MgAl₂O₄ (Cmcm), Hg-on-Al substitution, substitution level 1/12; AM05; net spin moment of the cell: 0.999 μB; largest spin moment on one atom: 0.224 μB
Bi2Se3O10 (C2/c), As substituting for Se (3-fold site), 1 in 6; PBEsol; net spin moment of the cell: 1 μB; largest spin moment on one atom: 0.166 μB
2H-CuAlO2 (P63/mmc), Se substituting for Al, 1 in 8; r²SCAN+rVV10; net spin moment of the cell: 1 μB; largest spin moment on one atom: 0.405 μB
wolframite-type GaTaO₄, Na-on-Ta substitution, substitution level 1/8; PBEsol; net spin moment of the cell: 4 μB; largest spin moment on one atom: 0.613 μB
pyrite-type PbO2 (Pa-3), Al substituting for Pb, 1 in 16; vdW-DF-cx; net spin moment of the cell: 1.065 μB; largest spin moment on one atom: 0.447 μB
In₄GaP₄As (I4̄m2), neutral In monovacancy (next to 4 P), supercell size: 30 atoms; BEEF-vdW (remark: doubtful: the moment doesn't fit the electron count, so bands are partly filled on this k-mesh); net spin moment of the cell: 2.051 μB; largest spin moment on one atom: 0.276 μB
Cd₄Zn₂S₅Te (P1), Sb-on-S substitution (site 5 of 5), substitution level 1/10; PBEsol (remark: doubtful); net spin moment of the cell: 0.333 μB; largest spin moment on one atom: 0.069 μB
Sr2Sb2O7 (Imma), neutral Sb vacancy (site 1 of 2), 44-atom cell; PBEsol; net spin moment of the cell: 5 μB
Rb₂FeI₄ (P2₁), neutral I monovacancy (site 1 of 4), supercell size: 28 atoms; PBEsol; net spin moment of the cell: 15 μB; largest spin moment on one atom: 3.205 μB
Zn₂TiO₄ (P4₃22), B-on-Zn substitution (4-fold site), substitution level 1/8; r²SCAN+D3(BJ)-ATM; net spin moment of the cell: 1 μB; largest spin moment on one atom: 0.246 μB
Chevrel phase CeMo₆S₈, Nb-on-Mo substitution, substitution level 1/12; PBEsol (remark: doubtful: the moment doesn't fit the electron count, so bands are partly filled on this k-mesh); net spin moment of the cell: 0.850 μB; largest spin moment on one atom: 0.376 μB
Na₂CdBr₄ (Cmmm), neutral Na-on-Cd antisite, supercell size: 28 atoms; r2SCAN; net spin moment of the cell: 1 μB; largest spin moment on one atom: 0.102 μB
brownmillerite-type Ca₂Al₂O₅, Sb-on-Ca substitution, substitution level 1/8; mTASK; net spin moment of the cell: 1 μB; largest spin moment on one atom: 0.326 μB
olivine CoPO₄, As-on-P substitution, 12.5% As substitution; r2SCAN (remark: not the ground state); net spin moment of the cell: 32 μB; largest spin moment on one atom: 3.032 μB
geikielite (MgTiO₃) (R3̄), Mo-on-Ti substitution, substitution level 1/8; vdW-DF-cx; net spin moment of the cell: 2 μB; largest spin moment on one atom: 1.335 μB
CaTiP₂O₈ (C2/m), neutral interstitial P, supercell size: 36 atoms; r²SCAN+D3(BJ)-ATM; net spin moment of the cell: 1 μB; largest spin moment on one atom: 0.693 μB
4H-Ge, substitutional Ir impurity (site 2 of 2), substitution level 1/32; PBEsol (remark: doubtful); net spin moment of the cell: 0.284 μB; largest spin moment on one atom: 0.046 μB
monoclinic InTaO₄, Pt-on-Ta substitution, substitution level 1/4; PBEsol; net spin moment of the cell: 1 μB; largest spin moment on one atom: 0.306 μB
HBiSe₂O₆ (Cmc2₁), Ge-on-Bi substitution, substitution level 1/4; LDA (remark: doubtful: the moment doesn't fit the electron count, so bands are partly filled on this k-mesh); net spin moment of the cell: 0.500 μB; largest spin moment on one atom: 0.243 μB
CuNiO₂ (P6₃/mmc), Co-on-Ni substitution, substitution level 1/8; HSE06; net spin moment of the cell: 7 μB; largest spin moment on one atom: 1.454 μB
NaAgTl₂F₆ (R3), Si-on-Tl substitution (6-fold site), substitution level 1/6; MS0; net spin moment of the cell: 1 μB; largest spin moment on one atom: 0.395 μB
In₃GaSe₂S₂ (P3m1), As-on-S substitution (site 4 of 4), substitution level 1/12; r²SCAN+rVV10 (remark: doubtful: the moment doesn't fit the electron count, so bands are partly filled on this k-mesh); net spin moment of the cell: 0.556 μB; largest spin moment on one atom: 0.131 μB
LaTiNbO₆ (C2), F-on-O substitution (site 2 of 6), substitution level 1/24; r2SCAN; net spin moment of the cell: 1 μB; largest spin moment on one atom: 0.366 μB
Ba₂Ta₂O₇ (Cmcm), neutral Ba monovacancy (6-fold site), supercell size: 44 atoms; r²SCAN+rVV10; net spin moment of the cell: 2 μB; largest spin moment on one atom: 0.283 μB
Cd₈SeTe₇ (P3m1), Bi-on-Te substitution (site 1 of 7), substitution level 1/21; LDA (remark: doubtful: the moment doesn't fit the electron count, so bands are partly filled on this k-mesh); net spin moment of the cell: 0.528 μB; largest spin moment on one atom: 0.223 μB
double perovskite Sr₂AlNbO₆, Ni-on-Nb substitution, substitution level 1/4; PBEsol (remark: doubtful); net spin moment of the cell: 0.285 μB; largest spin moment on one atom: 0.024 μB
LiH3O2 (C2/m), neutral H vacancy (site 2 of 2), 48-atom cell; PBEsol+SOC; net spin moment of the cell: 1 μB; largest spin moment on one atom: 0.502 μB; largest orbital moment on one atom, in size: 0.002 μB
CdGa₂Se₂Te₂ (C2), Bi-on-Te substitution, substitution level 1/10; r2SCAN; net spin moment of the cell: 1 μB; largest spin moment on one atom: 0.287 μB
Ga₃AlN₃P (R3m), O-on-N substitution, substitution level 1/12; r²SCAN+D4 (remark: doubtful); net spin moment of the cell: 0.037 μB; largest spin moment on one atom: 0.004 μB
Ca₃V₂O₈ (C2/m), Ir-on-Ca substitution (site 1 of 2), substitution level 1/12; EV93; net spin moment of the cell: 1.006 μB; largest spin moment on one atom: 0.841 μB
Rb₂PdCl₄F₂ (C2/m), Ba-on-Rb substitution, substitution level 1/8; N12 (remark: doubtful: the moment doesn't fit the electron count, so bands are partly filled on this k-mesh); net spin moment of the cell: 0.555 μB; largest spin moment on one atom: 0.069 μB
LiCu₃TiTe₄ (P4̄3m), Cd-on-Li substitution, substitution level 1/4; r2SCAN; net spin moment of the cell: 1 μB; largest spin moment on one atom: 0.262 μB